Computed values

Ti2SiGeO8 (space group Imm2, orthorhombic), biaxial ε_∥ = -1%, (001) plane by rigid-ion Morse (force field) → ΔE vs. the undeformed cell 2.693 meV/atom, mean biaxial stress (tension positive) -4.573 GPa
Ni3GeSi2 (space group Pm, monoclinic), uniaxially strained by +1% along [001] by LDA (remark: doubtful: the k-mesh, or the interpolation on it, may be too coarse) → ΔE vs. the undeformed cell 0.424 meV/atom, uniaxial tensile stress (negative in compression) 0.795 GPa